First-principles data

Compound & Case & Method & Mg displacement from the ideal lattice site [Å] \\
\hline
zinc-blende Ge$_{0.5}$Si$_{0.5}$ & Mg substitutional on Si, ordered model, charge -2 & r2SCAN & 0.00 \\